Computed values

rVV10 gives a neutral hafnium monovacancy (V_{Hf}) (next to 2 S, 2 Se and 2 Te) in ordered HfS0.25Se1.5Te0.25 (Cm) (36-atom cell) an average DOS within approximately ±0.4 eV of the Fermi level of 0.320 states/eV per atom.
GAM gives a neutral hafnium monovacancy (V_{Hf}) (site 3 of 4) in ordered Hf0.75Ti0.25N (C2/m) (48-atom cell) an average DOS within approximately ±0.4 eV of the Fermi level of 0.331 states/eV per atom.
DFT (r2SCAN) predicts that Fe substituting for Co (next to 10 Co and 2 Cu) in Co5Cu (Pmn21) (10% Fe) has an average DOS within approximately ±0.4 eV of the Fermi level of 0.723 states/eV per atom, a spin polarization around the Fermi energy of -62.81 %, a total spin magnetic moment of the cell of 18.57 Bohr magnetons and a maximum atom-resolved spin moment of 2.842 Bohr magnetons.
SOGGA predicts that hafnium incorporated on the zirconium sublattice (Hf_{Zr}) (14-fold site) in Pt5Zr3 (P4/mmm) (1 in 12) has an average DOS within approximately ±0.4 eV of the Fermi level of 0.466 states/eV per atom.
DFT (r2SCAN) predicts that a neutral Sr vacancy in Sr2Au (Pnnm) (24-atom cell) has an average DOS within approximately ±0.4 eV of the Fermi level of 0.583 states/eV per atom.
DFT (r2SCAN) gives a neutral zirconium-on-bismuth antisite defect (Zr_{Bi}) in BiZr2O2 (I4/mmm) (25-atom cell) an average DOS within approximately ±0.4 eV of the Fermi level of 0.413 states/eV per atom.
HISS gives V5Se2S2 (C2/m) an average DOS within approximately ±0.4 eV of the Fermi level of 0.391 states/eV per atom.
vdW-DF-cx predicts that phosphorus incorporated on the tellurium sublattice (P_{Te}) in V3Te2 (I4/mmm) (1 in 10) has an average DOS within approximately ±0.4 eV of the Fermi level of 0.765 states/eV per atom.